Formula, System, Method, Remark, ΔE_sol (host + rock-salt SrO → doped host + monoclinic ZrO₂) [eV per Sr]
"free-standing ZrO₂ slab (parent phase: monoclinic P21/c, orientation: (111), cation layers: 6)", "1 Zr of the outermost cation layer replaced by Sr, with 1 O vacancy, per 49 Å² cell, no adsorbates", one-shot HSE06 on r2SCAN+rVV10 orbitals and geometries, not checked against measurements, -0.696